Computed values

At the HSE06 level, Fe₂TaVO₈ in Amm2, No. 38 (remark: doubtful: it includes the strain energy of another functional's geometry) shows an energy of mixing from FeVO4 and FeTaO4 in the Cmcm structure of 8.177 meV/atom.